With DFT (PBE), we obtain for monoclinic MoTaAs₃ [C2/m, No. 12] (+1% [100] uniaxial strain, lateral dimensions fixed) an electronic DOS in a window of about ±0.2 eV centered on the Fermi energy of 0.442 states/eV per atom, a strain energy E_s of 1.022 meV per atom and a tension-positive uniaxial stress of 1.802 GPa.